- Sn₂As₂Te₅ (No. 164), mobile holes (h⁺): r2SCAN + SOC (remark: The undoped crystal's own electrons and holes change the coefficient by 10 μV/K or more up to 10¹⁹ per cm³ at 300 K, up to 10²⁰ at 600 K and up to 10²⁰ at 900 K, and the second set's often at heavier doping and lower temperature too. Those values hang on the gap, and on giving electrons and holes the same relaxation time. r2SCAN usually makes a gap too narrow) Seebeck coefficient α for a doping density of 1e+18/cm³ at 900 K 44 uV/K, Seebeck coefficient α for a doping density of 1e+19/cm³ at 900 K 54 uV/K, Seebeck coefficient α for a doping density of 1e+21/cm³ at 900 K 96 uV/K
- ZnS (No. 186), mobile holes (h⁺): HSE06 + SOC Seebeck coefficient α for a doping density of 1e+18/cm³ at 900 K 726 uV/K, Seebeck coefficient α for a doping density of 1e+19/cm³ at 900 K 528 uV/K, Seebeck coefficient α for a doping density of 1e+20/cm³ at 900 K 332 uV/K, Seebeck coefficient α for a doping density of 1e+21/cm³ at 900 K 153 uV/K
- Ca2Sc2Si2O (I4/mmm), electrons: HSE06 + SOC Seebeck coefficient α for a doping density of 1e+18/cm³ at 900 K 17 uV/K, Seebeck coefficient α for a doping density of 1e+19/cm³ at 900 K 14 uV/K, Seebeck coefficient α for a doping density of 1e+20/cm³ at 900 K -7 uV/K, Seebeck coefficient α for a doping density of 1e+21/cm³ at 900 K -51 uV/K
- Ca2B2O5 (P212121), holes: r2SCAN + SOC (remark: The holes are so heavy that they may hop rather than move in bands, which the calculation assumes) Seebeck coefficient α for a doping density of 1e+18/cm³ at 900 K 812 uV/K, Seebeck coefficient α for a doping density of 1e+19/cm³ at 900 K 613 uV/K, Seebeck coefficient α for a doping density of 1e+20/cm³ at 900 K 415 uV/K, Seebeck coefficient α for a doping density of 1e+21/cm³ at 900 K 217 uV/K
- Cu₂O (No. 11), mobile holes (h⁺): HSE06 + SOC Seebeck coefficient α for a doping density of 1e+18/cm³ at 900 K -118 uV/K, Seebeck coefficient α for a doping density of 1e+19/cm³ at 900 K 221 uV/K, Seebeck coefficient α for a doping density of 1e+20/cm³ at 900 K 215 uV/K, Seebeck coefficient α for a doping density of 1e+21/cm³ at 900 K 102 uV/K
- NaTa₃N₅ (No. 63), conduction-band electrons: r2SCAN + SOC (remark: The undoped crystal's own electrons and holes change the coefficient by 10 μV/K or more up to 10²¹ per cm³ at 300 K, up to 10²¹ at 600 K and up to 10²¹ at 900 K, and the second set's often at heavier doping and lower temperature too. Those values, of which some even have their sign reversed, hang on the overlap, and on giving electrons and holes the same relaxation time. r2SCAN can close a real gap. HSE06 gives these bands no gap) Seebeck coefficient α for a doping density of 1e+20/cm³ at 900 K 9 uV/K
- CaZnGe (No. 187), mobile holes (h⁺): HSE06 + SOC Seebeck coefficient α for a doping density of 1e+18/cm³ at 900 K 0 uV/K, Seebeck coefficient α for a doping density of 1e+19/cm³ at 900 K 0 uV/K, Seebeck coefficient α for a doping density of 1e+20/cm³ at 900 K 2 uV/K
- B2 CsBr, conduction-band electrons: HSE06 + SOC Seebeck coefficient α for a doping density of 1e+18/cm³ at 900 K -529 uV/K, Seebeck coefficient α for a doping density of 1e+19/cm³ at 900 K -337 uV/K, Seebeck coefficient α for a doping density of 1e+20/cm³ at 900 K -184 uV/K
- Ba5Bi2OTe (P4/mmm), electrons: r2SCAN + SOC (remark: The undoped crystal's own electrons and holes change the coefficient by 10 μV/K or more up to 10¹⁹ per cm³ at 600 K and up to 10¹⁹ at 900 K, and the second set's often at heavier doping and lower temperature too. Those values, of which some even have their sign reversed, hang on the gap, and on giving electrons and holes the same relaxation time. r2SCAN usually makes a gap too narrow. HSE06 gives these bands a gap of 0.39 eV) Seebeck coefficient α for a doping density of 1e+18/cm³ at 900 K 22 uV/K
- MgS (No. 160), conduction-band electrons: HSE06 + SOC Seebeck coefficient α for a doping density of 1e+18/cm³ at 900 K -464 uV/K, Seebeck coefficient α for a doping density of 1e+19/cm³ at 900 K -270 uV/K, Seebeck coefficient α for a doping density of 1e+20/cm³ at 900 K -113 uV/K
- Cs2PdI6 (Fm-3m), holes: HSE06 + SOC Seebeck coefficient α for a doping density of 1e+18/cm³ at 900 K -154 uV/K, Seebeck coefficient α for a doping density of 1e+19/cm³ at 900 K -83 uV/K, Seebeck coefficient α for a doping density of 1e+20/cm³ at 900 K 296 uV/K, Seebeck coefficient α for a doping density of 1e+21/cm³ at 900 K 184 uV/K
- MgO (No. 194), conduction-band electrons: HSE06 + SOC Seebeck coefficient α for a doping density of 1e+18/cm³ at 900 K -524 uV/K, Seebeck coefficient α for a doping density of 1e+19/cm³ at 900 K -328 uV/K, Seebeck coefficient α for a doping density of 1e+20/cm³ at 900 K -144 uV/K
- SrSnP (No. 129), mobile holes (h⁺): HSE06 + SOC Seebeck coefficient α for a doping density of 1e+18/cm³ at 900 K -7 uV/K, Seebeck coefficient α for a doping density of 1e+19/cm³ at 900 K -7 uV/K, Seebeck coefficient α for a doping density of 1e+20/cm³ at 900 K -7 uV/K
- TaNiTe₅ (No. 63), mobile holes (h⁺): HSE06 + SOC Seebeck coefficient α for a doping density of 1e+18/cm³ at 900 K -5 uV/K, Seebeck coefficient α for a doping density of 1e+19/cm³ at 900 K -5 uV/K, Seebeck coefficient α for a doping density of 1e+20/cm³ at 900 K -5 uV/K
- Tl₂PbMo₂O₈ (No. 166), mobile holes (h⁺): HSE06 + SOC Seebeck coefficient α for a doping density of 1e+18/cm³ at 900 K 800 uV/K, Seebeck coefficient α for a doping density of 1e+19/cm³ at 900 K 602 uV/K, Seebeck coefficient α for a doping density of 1e+20/cm³ at 900 K 404 uV/K, Seebeck coefficient α for a doping density of 1e+21/cm³ at 900 K 204 uV/K
- BaCaGe (No. 62), mobile holes (h⁺): r2SCAN + SOC (remark: The undoped crystal's own electrons and holes change the coefficient by 10 μV/K or more up to 10¹⁹ per cm³ at 600 K and up to 10²⁰ at 900 K, and the second set's often at heavier doping and lower temperature too. Those values, of which some even have their sign reversed, hang on the gap, and on giving electrons and holes the same relaxation time. r2SCAN usually makes a gap too narrow. HSE06 gives these bands a gap of 0.68 eV) Seebeck coefficient α for a doping density of 1e+19/cm³ at 900 K 43 uV/K
- Ba3Sr3Sb2N2 (P63/mmc), holes: r2SCAN + SOC (remark: The undoped crystal's own electrons and holes change the coefficient by 10 μV/K or more up to 10¹⁸ per cm³ at 900 K, and the second set's often at heavier doping and lower temperature too. Those values hang on the gap, and on giving electrons and holes the same relaxation time. r2SCAN usually makes a gap too narrow. HSE06 gives these bands a gap of 1.25 eV) Seebeck coefficient α for a doping density of 1e+21/cm³ at 900 K 94 uV/K
- TaS₃ (No. 11), mobile holes (h⁺): r2SCAN + SOC (remark: The undoped crystal's own electrons and holes change the coefficient by 10 μV/K or more up to 10¹⁹ per cm³ at 300 K, up to 10²⁰ at 600 K and up to 10²⁰ at 900 K, and the second set's often at heavier doping and lower temperature too. Those values, of which some even have their sign reversed, hang on the gap, and on giving electrons and holes the same relaxation time. r2SCAN usually makes a gap too narrow. HSE06 gives these bands a gap of 0.49 eV) Seebeck coefficient α for a doping density of 1e+18/cm³ at 900 K -13 uV/K, Seebeck coefficient α for a doping density of 1e+19/cm³ at 900 K -3 uV/K
- In₂HfS₃ (No. 11), mobile holes (h⁺): HSE06 + SOC Seebeck coefficient α for a doping density of 1e+19/cm³ at 900 K -4 uV/K
- LaZr2F11 (Ibam), electrons: HSE06 + SOC Seebeck coefficient α for a doping density of 1e+18/cm³ at 900 K -773 uV/K, Seebeck coefficient α for a doping density of 1e+19/cm³ at 900 K -574 uV/K, Seebeck coefficient α for a doping density of 1e+20/cm³ at 900 K -376 uV/K, Seebeck coefficient α for a doping density of 1e+21/cm³ at 900 K -176 uV/K
- Bi₂MgTe₄ (No. 166), mobile holes (h⁺): r2SCAN + SOC (remark: The undoped crystal's own electrons and holes change the coefficient by 10 μV/K or more up to 10¹⁸ per cm³ at 300 K, up to 10¹⁹ at 600 K and up to 10²⁰ at 900 K, and the second set's often at heavier doping and lower temperature too. Those values, of which some even have their sign reversed, hang on the gap, and on giving electrons and holes the same relaxation time. r2SCAN usually makes a gap too narrow. HSE06 gives these bands a gap of 0.16 eV) Seebeck coefficient α for a doping density of 1e+19/cm³ at 900 K 1 uV/K
- Ru4Al3B2 (P4/mmm), holes: r2SCAN + SOC (remark: The undoped crystal's own electrons and holes change the coefficient by 10 μV/K or more up to 10²¹ per cm³ at 300 K, up to 10²¹ at 600 K and up to 10²¹ at 900 K, and the second set's often at heavier doping and lower temperature too. Those values hang on the overlap, and on giving electrons and holes the same relaxation time. r2SCAN can close a real gap. HSE06 gives these bands no gap) Seebeck coefficient α for a doping density of 1e+18/cm³ at 900 K 8 uV/K, Seebeck coefficient α for a doping density of 1e+19/cm³ at 900 K 8 uV/K, Seebeck coefficient α for a doping density of 1e+20/cm³ at 900 K 8 uV/K, Seebeck coefficient α for a doping density of 1e+21/cm³ at 900 K 8 uV/K
- SrGa12O19 (P63/mmc), electrons: r2SCAN + SOC Seebeck coefficient α for a doping density of 1e+18/cm³ at 900 K -475 uV/K, Seebeck coefficient α for a doping density of 1e+19/cm³ at 900 K -280 uV/K, Seebeck coefficient α for a doping density of 1e+20/cm³ at 900 K -110 uV/K
- YbPo (No. 225), conduction-band electrons: HSE06 + SOC Seebeck coefficient α for a doping density of 1e+18/cm³ at 900 K -162 uV/K